First-principles data

IrGe2 (P6/mmm) | HSE06 | electronic density of states near the Fermi level (within about 0.2 eV) 0.627 states/eV per atom | energy per atom referenced to the Fm$\bar{3}$m structure 900.1 meV per atom
Si1 Sn1 (P6$_{3}$mc) | r2SCAN | calculated E$_{gap}$ 0.64 eV
Br1 F2 Rb1 (R$\bar{3}$m) | PBEsol+D3(BJ) | static dielectric constant κ 5.0
zinc-blende beryllium telluride, -2.25% uniaxial strain along [110] | HSE06 | calculated E$_{g}$ (direct) 4.196 eV | strain-induced change in total energy 4.217 meV per atom | uniaxial stress (+ tensile, − compressive) -2.662 GPa; vs measured: unstrained BeTe (zinc blende, F-43m): smallest direct gap 4.1 eV (300 K, optical reflection)
Rh1 Sn2 (Fm$\bar{3}$m) | HISS | calculated E$_{gap}$ 0.00 eV; vs measured: Rh1 Sn2 (C16, I4/mcm): band gap 0 eV (a metal, no gap)
YFeC (P4/nmm) | HSE06 | calculated E$_{gap}$ 0.00 eV
Lu3 Mg1 N1 (Pm$\bar{3}$m) | MACE-MPA-0 (machine-learned potential) | bulk elastic modulus 92 GPa
Hg1 Se2 Te3 Zn4 (R3m) | rev-vdW-DF2 (remark: doubtful: it includes the strain energy of another functional's geometry) | ΔH$_{f}$ -0.41 eV atom⁻¹
LiScNiSi (F-43m) | mBJ | hole eff. mass (directional harmonic avg.) 0.419 m₀
Cd1 S2 Zn1 (P$\bar{4}$m2) | PBE0 | calculated E$_{g}$ (direct) 3.123 eV
Heusler Co2MnGa (Fm-3m), +4.5% uniaxial strain along [111] | PBEsol | total magnetic moment per atom 1.02 μB/atom; vs measured: unstrained Co2MnGa (Fm-3m): saturation moment per atom 1.02 μB
Al1 In4 N4 P1 (Imm2) | PBEsol | ΔH$_{f}$ -0.16 eV atom⁻¹
HfS2 (Pca21) | TPSS (remark: doubtful: it includes the strain energy of another functional's geometry) | ΔH$_{f}$ -1.49 eV atom⁻¹
PbCd3Se2Te2 (Cm) | PBEsol | unit-cell edge length a 15.97 angstrom | unit-cell parameter b 4.435 angstrom | length of lattice vector c 7.543 angstrom | ρ$_{calc}$ 6.237 g/cm^3 | mean nearest-neighbor separation 2.712 angstrom | conventional unit cell angle β 107.3 °
Ba2 Pd1 Rh1 (R3m) | PBEsol | average volume per atom 35.7 Å³ per atom
Ac1 Br1 S1 (P4/nmm), -2.4% uniaxial strain along [001] | vdW-DF2 | average volume per atom 33.9 Å³ per atom
Nb2O2I3Br (P1) | PBEsol | calculated E$_{gap}$ 0.75 eV
Au2 Mo3 (I4/mmm) | PET-OMAD-S (machine-learned potential) | Hill shear modulus 72.26 GPa | VRH Young's modulus 195.9 GPa | elastic tensor component C$_{11}$ 277.3 GPa | elastic tensor component C$_{12}$ 227.4 GPa | elastic tensor component C$_{13}$ 179.5 GPa | elastic tensor component C$_{33}$ 305.5 GPa
Co2 In3 Zr3 (P$\bar{6}$2m) | HSE06 | ΔH$_{f}$ -0.28 eV atom⁻¹
C2 Ta1 Ti3 (P6$_{3}$/mmc) | r2SCAN | calculated E$_{gap}$ 0.00 eV
Ge3 Pb1 Si1 Sn7 (P3m1), at 3 GPa | r2SCAN+SOC | electronic density of states near the Fermi level (within about 0.4 eV) 0.061 states/eV per atom
Ge1 K1 O5 Ta1 (C2/c) | r2SCAN | ρ$_{calc}$ 5.639 g/cm^3 | mean nearest-neighbor separation 1.902 angstrom | unit-cell edge length a 7.045 angstrom | unit-cell parameter b 9.208 angstrom | length of lattice vector c 7.497 angstrom | conventional unit cell angle β 115.5 °
Cu1 S2 Sc1 (I$\bar{4}$2d), +2.25% shear strain between [001] and [110] | r2SCAN (remark: without LO-TO splitting) | highest optical phonon frequency at Γ 364 cm⁻¹
Ni2 Pt1 Ru3 (P3m1) | BEEF-vdW | average volume per atom 13.5 Å³ per atom
Ni5 P1 Si1 (P4/mmm) | LDA | average volume per atom 10.6 Å³ per atom
Au2 Ba1 Ca1 Zn2 (P$\bar{3}$m1) | optB88-vdW | electronic density of states near the Fermi level (within about 0.2 eV) 0.590 states/eV per atom
MgRuPtAl (F-43m) | OFR2 | ΔH$_{f}$ -0.67 eV atom⁻¹
AlB2-type ZrB2 (P6/mmm), +1.5% shear strain between [0001] and [1-100] | SCAN | electronic density of states near the Fermi level (within about 0.2 eV) 0.105 states/eV per atom | strain-induced change in total energy 1.856 meV per atom | shear stress 3.891 GPa
Al1 Ge1 Mn2 (I4mm) | r2SCAN | unit-cell edge length a 2.743 angstrom | length of lattice vector c 14.15 angstrom | ρ$_{calc}$ 6.535 g/cm^3 | mean nearest-neighbor separation 2.428 angstrom | minimum distance from Mn to its nearest neighbors 2.336 angstrom | longest Mn bond length in the first coordination shell 2.930 angstrom
Ag1 Al1 Hg2 Te4 (I$\bar{4}$2m) | PET-OMat-S (machine-learned potential) | bulk elastic modulus 36 GPa
Sr2CoPdN (P4/mmm) | SG4 | electronic density of states near the Fermi level (within about 0.4 eV) 0.470 states/eV per atom
Al1 C1 Ti3 (Pm$\bar{3}$m), -1.2% biaxial strain in the (001) plane | mBEEF | electronic density of states near the Fermi level (within about 0.2 eV) 0.558 states/eV per atom | strain-induced change in total energy 5.327 meV per atom | average in-plane normal stress (+ tensile, − compressive) -4.804 GPa